When one Mo atom on free-standing graphene with a four-atom hole (one C and its three neighbours) is calculated with r²SCAN+rVV10 (remark: not checked against measurements; the atom falls into the opening, which then holds it; leaving the opening costs more), the barrier to pass through the sheet from where it lands is 0.00 eV.

We ran binary-encounter-Bethe (BEB) theory on Hartree-Fock orbitals with an ωB97M-V threshold on gaseous NHF (name: fluorohydridonitrogen) (remark: not checked against measurements) and found that its total electron-impact ionization cross section at 15 eV is 0.107 Å², its total electron-impact ionization cross section at 20 eV is 0.453 Å², its total electron-impact ionization cross section at 30 eV is 1.35 Å², its total electron-impact ionization cross section at 50 eV is 2.37 Å², its total electron-impact ionization cross section at 70 eV is 2.80 Å² and its total electron-impact ionization cross section at 100 eV is 2.98 Å².

When a rearranged form of α-cristobalite SiO2(101) with NH2, after replacing 0.6 NH2 per nm² by Cl (1.63 nm² surface cell) is calculated with r²SCAN+rVV10 (remark: from a provisional projection; the surface is metastable, as it has a lower form), the mean Cl-Si ICOHP (added Cl bonded to 1 Si) is -7.83 eV and the mean Cl-Si bond order ICOBI (added Cl bonded to 1 Si) is 0.86.

When the gas-phase abstraction reaction of H atoms with ScCl3 to give ScCl2 and HCl is calculated with PBE0-D3(BJ)//ωB97X-D3(BJ) (remark: the same calculation in ωB97M-V missed its lab check on transition metals' reaction enthalpies), the reaction enthalpy at 298 K is 75.3 kJ/mol.